Calculations on Na3Sc(BO3)2 (P-1) (metal: Na, role: anode) with DFT (r2SCAN) yield an average voltage vs. Na down to 0.05 V of 0.20 V, a sodium storage capacity with a lower cutoff voltage of 0.05 V of 257 mAh/g and a volume change on Na uptake down to 0.05 V of 26 %.